Calculated properties

## α-O2Pb, substitutional Cl on the O site (Cl_{O}), on 1 of 16 sublattice sites
GAM results
substitution energy: 0.63 eV

## tetragonal Ba2CuSr2 (space group P4/mmm)
PBEsol results
energy of formation: 0.03 eV/atom

## trigonal Ni6Sc2Si (space group P-3m1), (0001) face, 10.6 Å thick
PBEsol results
work function: 4.69 eV

## orthorhombic BPtV (space group Cmcm), (100) face, 9.3 Å thick
r2SCAN results
density of states within about 0.2 eV of the Fermi level: 0.658 states/eV per atom

## trigonal CF2N2Sr2 (space group P-3m1)
HSE06 results
calculated band gap: 4.97 eV

## rhombohedral CInZr2 (space group R-3m)
HISS results
density of states within about 0.4 eV of the Fermi level: 0.231 states/eV per atom

## cubic AlPdTiZn (space group F-43m)
r2SCAN results
lattice constant a: 6.191 Å
density: 6.903 g/cm³
mean distance to the nearest neighbour: 2.681 Å
shortest distance between two atoms: 2.681 Å

## Mg3CrN4 (space group Pmn21), Si substituting for N (site 1 of 3), 12.5% Si
HSE06 results
calculated widest gap near the Fermi level: 0.558 eV
calculated gap between filled and empty levels: 0.000 eV

## orthorhombic Ba2Bi3Pd4Sb (space group C222), substitutional Si on the Bi site (Si_{Bi}) (4-fold site), on 1 of 9 sublattice sites
r2SCAN results
density of states within about 0.4 eV of the Fermi level: 0.489 states/eV per atom

## orthorhombic Ag2GaSnSr (space group Imm2)
BLYP results
calculated band gap: 0.00 eV

## tetragonal Al2As2InN (space group I-4m2), neutral missing As atom (V_{As}), calculated in a cell of 30 atoms
PBEsol results
net spin moment of the cell: 0.972 μB
largest spin moment on one atom: 0.043 μB

## monoclinic GeS4Sc5Se (space group C2/m)
HSE12s results
density of states within about 0.4 eV of the Fermi level: 0.178 states/eV per atom
energy of mixing from Sc5GeSe5 and Sc5GeS5 in the C2/m structure: 0.565 meV/atom

## 2H ε-GaSe, substitutional B on the Se site (B_{Se}) (site 1 of 2), on 1 of 16 sublattice sites
rVV10 results
largest spin moment on one atom: 0.073 μB

## CaZr2TeO8 (space group Cmmm), P substituting for O (next to 1 Ca, 1 O and 2 Zr), 12.5% P
r2SCAN results
lattice constant a: 6.702 Å
lattice constant b: 8.092 Å
lattice constant c: 6.660 Å
mean distance from the doped site to its 4 nearest neighbours: 2.770 Å
change in volume per atom: 17.45 %

## tetragonal AlRh3 (space group P4/mbm), substitutional Ag on the Rh site (Ag_{Rh}) (12-fold site), on 1 of 24 sublattice sites
PBEsol results
density of states within about 0.4 eV of the Fermi level: 0.836 states/eV per atom

## monoclinic CaSeSr5Te5 (space group Cm)
PET-MAD-S 1.6+D3(BJ) (machine-learned potential) results
energy of formation: -2.12 eV/atom